Calculated properties

Sn5Si3C4Ge4 in Cm; MS2 (remark: doubtful: it includes the strain energy of another functional's geometry); E_mix (ref. Si2CGe and Sn2CGe, both Pmc21): -39.39 meV per atom